Y2ScZn in P4mm, no. 99 by PET-OMat-S (machine-learned potential) => elastic modulus C44 35.93 GPa, ν (Hill average) 0.256, isotropic aggregate VP 4.280 km/s, aggregate shear-wave velocity VS 2.452 km/s, Debye temperature (elastic) 274.4 K
Ti2PdNi3Al2 in P-4m2 by PET-OMat-S (machine-learned potential) => elastic modulus C44 78.45 GPa, ν (Hill average) 0.365, isotropic aggregate VP 5.787 km/s, aggregate shear-wave velocity VS 2.667 km/s, Debye temperature (elastic) 376.4 K
CdHg2ZnTe4 in I-4 by MACE-MPA-0 (machine-learned potential) => elastic modulus C44 21.22 GPa, ν (Hill average) 0.322, isotropic aggregate VP 2.944 km/s, aggregate shear-wave velocity VS 1.508 km/s, Debye temperature (elastic) 153.8 K
TaPdGe in P6_3mc, no. 186 by PET-MAD-S 1.6 (machine-learned potential) => elastic modulus C44 46.05 GPa, ν (Hill average) 0.393, isotropic aggregate VP 4.158 km/s, aggregate shear-wave velocity VS 1.747 km/s, Debye temperature (elastic) 233.6 K
Cd2HgMnS4 in R3m, no. 160 by PET-OMat-S (machine-learned potential) (remark: not the ground state) => elastic modulus C44 14.75 GPa, ν (Hill average) 0.355, isotropic aggregate VP 3.913 km/s, aggregate shear-wave velocity VS 1.856 km/s, Debye temperature (elastic) 211.8 K
B2 ScPt by r²SCAN => elastic modulus C44 55.63 GPa, ν (Hill average) 0.367, isotropic aggregate VP 4.328 km/s, aggregate shear-wave velocity VS 1.981 km/s, Debye temperature (elastic) 254.8 K [observed: Debye temperature 227 K (CsCl type, calorimetric, extrapolated to 0 K)]
BeMgSn2As4 in I-4 by PET-OMat-S+D3(BJ) (machine-learned potential) => elastic modulus C44 37.53 GPa, ν (Hill average) 0.290, isotropic aggregate VP 4.440 km/s, aggregate shear-wave velocity VS 2.416 km/s, Debye temperature (elastic) 276.3 K
CsNa2LaI6 in R3 by SevenNet-l3i5+D3(BJ) (machine-learned potential) => elastic modulus C44 3.56 GPa, ν (Hill average) 0.379, isotropic aggregate VP 2.099 km/s, aggregate shear-wave velocity VS 0.926 km/s, Debye temperature (elastic) 88.58 K
Pt2AgGa2 in P-3m1 by PET-OMat-S (machine-learned potential) => elastic modulus C44 16.35 GPa, ν (Hill average) 0.426, isotropic aggregate VP 3.547 km/s, aggregate shear-wave velocity VS 1.274 km/s, Debye temperature (elastic) 165.1 K
Y3Pt2NiGa3 in P-62m, no. 189 by GGA-PBEsol => elastic modulus C44 63.42 GPa, ν (Hill average) 0.334, isotropic aggregate VP 4.323 km/s, aggregate shear-wave velocity VS 2.161 km/s, Debye temperature (elastic) 272.9 K
MgLi2SnS4 in I-42m, no. 121 by GGA-PBEsol => elastic modulus C44 20.95 GPa, highest Gamma-point phonon wavenumber of the calculated cell 378.2 cm-1, ν (Hill average) 0.327, isotropic aggregate VP 4.756 km/s, aggregate shear-wave velocity VS 2.413 km/s, Debye temperature (elastic) 288.5 K
InGa4AlP6 in P3m1, no. 156 by PET-OMat-S (machine-learned potential) => elastic modulus C44 39.59 GPa, ν (Hill average) 0.248, estimated Vickers hardness (empirical correlation) 6.697 GPa, isotropic aggregate VP 5.854 km/s, aggregate shear-wave velocity VS 3.390 km/s, Debye temperature (elastic) 401.3 K
NbWRhAl in P4mm, no. 99 by PET-MAD-S 1.6 (machine-learned potential) => elastic modulus C44 72.65 GPa, ν (Hill average) 0.354, isotropic aggregate VP 5.075 km/s, aggregate shear-wave velocity VS 2.411 km/s, Debye temperature (elastic) 323.2 K
RhCu2Al4 in I4/mmm, no. 139 by MACE-MPA-0 (machine-learned potential) => elastic modulus C44 81.87 GPa, ν (Hill average) 0.323, isotropic aggregate VP 6.124 km/s, aggregate shear-wave velocity VS 3.131 km/s, Debye temperature (elastic) 425.7 K
TiNbGeC in P-3m1, no. 164 by PET-OMat-S (machine-learned potential) => elastic modulus C44 135.9 GPa, ν (Hill average) 0.254, isotropic aggregate VP 6.706 km/s, aggregate shear-wave velocity VS 3.849 km/s, Debye temperature (elastic) 528.0 K
In5N3Sb2 in R-3m by PET-OMat-S (machine-learned potential) => elastic modulus C44 11.95 GPa, ν (Hill average) 0.356, isotropic aggregate VP 3.631 km/s, aggregate shear-wave velocity VS 1.717 km/s, Debye temperature (elastic) 215.8 K
DyMn2O6 in P-31m, no. 162 by SevenNet-0 (machine-learned potential) (remark: not the ground state) => elastic modulus C44 61.99 GPa, ν (Hill average) 0.314, isotropic aggregate VP 6.113 km/s, aggregate shear-wave velocity VS 3.183 km/s, Debye temperature (elastic) 466.8 K
AlYPd2 in P4/mmm, no. 123 by PET-OMat-S (machine-learned potential) => elastic modulus C44 40.70 GPa, ν (Hill average) 0.359, isotropic aggregate VP 4.350 km/s, aggregate shear-wave velocity VS 2.038 km/s, Debye temperature (elastic) 261.2 K
Ba2Bi2O5 in P4/mmm, no. 123 by GGA-PBEsol => elastic modulus C44 20.24 GPa, ν (Hill average) 0.293, isotropic aggregate VP 4.191 km/s, aggregate shear-wave velocity VS 2.266 km/s, Debye temperature (elastic) 288.5 K
Cd2InSbO6 in R3, no. 146 by PET-OMat-S (machine-learned potential) => elastic modulus C44 57.11 GPa, ν (Hill average) 0.307, isotropic aggregate VP 5.573 km/s, aggregate shear-wave velocity VS 2.938 km/s, Debye temperature (elastic) 414.9 K
Al6P5As in P-4m2, no. 115 by GFN1-xTB (tight binding) => elastic modulus C44 47.06 GPa, ν (Hill average) 0.278, estimated Vickers hardness (empirical correlation) 5.459 GPa, isotropic aggregate VP 6.826 km/s, aggregate shear-wave velocity VS 3.784 km/s, Debye temperature (elastic) 451.6 K
BaCuGaSn2 in I4mm by PET-OMat-S (machine-learned potential) => elastic modulus C44 36.15 GPa, ν (Hill average) 0.276, isotropic aggregate VP 3.520 km/s, aggregate shear-wave velocity VS 1.957 km/s, Debye temperature (elastic) 220.7 K
Mg2SrS3 in P-3m1, no. 164 by PET-OMAD-S (machine-learned potential) => elastic modulus C44 45.35 GPa, ν (Hill average) 0.239, isotropic aggregate VP 6.164 km/s, aggregate shear-wave velocity VS 3.610 km/s, Debye temperature (elastic) 437.7 K
Rb2Na2SeTe in P4mm by PET-MAD-S 1.6 (machine-learned potential) => elastic modulus C44 9.74 GPa, ν (Hill average) 0.265, isotropic aggregate VP 3.135 km/s, aggregate shear-wave velocity VS 1.774 km/s, Debye temperature (elastic) 181.6 K